1. amorphous HfO2 with 6.7 OH per nm², reaction O-H* + HfCp(NMe2)3 → O-Hf(C5H5)(NMe2)2* + HNMe2 (HfCp(NMe2)3 = (cyclopentadienyl)tris(dimethylamido)hafnium) at a full inhibitor layer of 1,2,4-triazole (bound by triazole + OH* → C2H2N3* + H2O; 4.2 per nm²), 1.19 nm² cell: r2SCAN+rVV10 (remark: not checked against measurements; a surface atom is drawn up, over an unknown barrier; from a constrained structure, not a true saddle; one patch of a glass that a learned potential made) ETS relative to the separated reactants 1.61 eV, ΔE‡ (from the adsorbed state) 2.61 eV, change in transition-state energy on inhibition, inhibited minus uninhibited, most favourable site on each surface 3.34 eV
2. bare TiN(100) slab, RuO4 adsorbed on a full inhibitor layer of butanoic acid (bound by nPrCOOH → C4H7O2* + ½ H2; 5.6 per nm²), 1.78 nm² cell, gas at 10 Pa: transition-state theory on optB88-vdW//r2SCAN+rVV10 (remark: not checked against measurements; each molecule is taken to wait as the bound ion; the adsorbed precursor is ionized, so this holds only at about one per cell; with estimated vibrations) log10(θ) at adsorption-desorption equilibrium for the intact molecule, 250 °C, reactions ignored -0.7
3. dried amorphous SiO2, with strained, exposed Si and 1.4 free OH per nm², reaction [C6H5N]H* + Hf(NMe2)4 → [C6H5N]Hf(NMe2)3* + HNMe2 (Hf(NMe2)4 = tetrakis(dimethylamido)hafnium) at a full inhibitor layer of aniline (bound by aniline → C6H6N* + H*; 1.4 per nm²), 1.45 nm² cell, gas at 10 Pa: transition-state theory on ωB97M-V//r2SCAN+rVV10 (remark: not checked against measurements; a higher saddle may lie on the way; an unconfirmed saddle; one patch of a glass that a learned potential made; the slab has a lower form; with estimated vibrations) log10 of the forward rate constant from the adsorbed state (s⁻¹) at 250 °C -2.0